Computed values

crystal, case, method, remark, result
interstitial H near the interface of GeO2 on Ge(110), "1.8 Å into the amorphous GeO2 from interface 2, bonded to 1 O at charge +1, bonded to 1 O at charge -1, Fermi level at the VBM of Ge, against H2 molecules", DFT-r2SCAN, one site in one model; its depth differs with its charge; not checked against measurements, E^f (q = +1) 0.05 eV
interstitial H near the interface of HfO₂/SiO₂ on Si(001), "second SiO₂/HfO₂ interface (3), 2.8 Å into the amorphous SiO₂, coordinated to 1 O at q = +1, to 1 Si at q = -1", DFT-r2SCAN, one site in one model; includes a wider rearrangement of the stack; its rebonding leaves an atom further out short of a bond; the same calculation in HSE06 missed its lab check, "Et − Ev (+1/-1), Si 0.36 eV"